DFT results

formula & method & remark & theoretical Tauc optical gap [eV] & n(633 nm) \\
\hline
melt-quenched amorphous La$_{0.39}$Sc$_{0.34}$Hf$_{0.27}$O$_{1.379}$N$_{0.17}$ & r2SCAN with HSE06's shift & a learned potential made the glass & 3.98 & 2.137 \\